{"compound": "MgZnSSe", "space_group": "P3m1", "system": "+2.4% biaxial strain in the (0001) plane", "method": "MACE-MPA-0 (machine-learned potential)", "atomic volume [Å³ per atom]": 24.2}
{"compound": "In2AlP2As", "space_group": "P3m1", "method": "PBEsol", "bulk modulus [GPa]": 68}
{"compound": "CdSiSe2", "space_group": "P-6m2", "method": "rev-vdW-DF2", "D(E) averaged from about 0.2 eV below to about 0.2 eV above EF [states/eV per atom]": 0.253}
{"compound": "palladium monosilicide (PdSi)", "space_group": "P213", "method": "vdW-DF-C09", "D(E) averaged from about 0.2 eV below to about 0.2 eV above EF [states/eV per atom]": 0.299}
{"compound": "Mg4SeTe3", "space_group": "P-4m2", "method": "B3LYP", "calculated band-gap energy [eV]": 3.53}
{"compound": "BiTeF", "space_group": "P63mc", "method": "r2SCAN+D3(BJ)", "ρ_calc [g/cm^3]": 7.289, "mean nearest-neighbor separation [Å]": 2.692, "a-axis lattice constant [Å]": 4.158, "lattice constant c [Å]": 10.82, "mean bond length between the F site and its 3 nearest neighbours [Å]": 2.541}
{"compound": "TlMnFeF6", "space_group": "C2/c", "method": "PBE+U", "ΔEf [eV per atom]": -2.66}
{"compound": "HfNb2TiC4", "space_group": "C2/m", "system": "-0.5% biaxial strain in the (100) plane", "method": "LDA", "D(E) averaged from about 0.2 eV below to about 0.2 eV above EF [states/eV per atom]": 0.313, "strain energy [meV per atom]": 1.040, "mean biaxial stress (tension positive) [GPa]": -3.098}